Computed values

At the optB86b-vdW on r²SCAN geometries level, Ni solute in Al2Au (Fm-3m) (rich limits from the elemental reference phases or the onset of spontaneous vacancy formation, neglecting secondary compound phases) (remark: the same calculation in r2SCAN missed its lab check; this route is in doubt) shows a Q (V_Al mechanism, equilibrium, Au-rich, from the most stable site) of 2.35 eV and an activation energy for Al-vacancy-mediated diffusion at equilibrium under Al-rich conditions, referenced to the most stable site of 4.99 eV.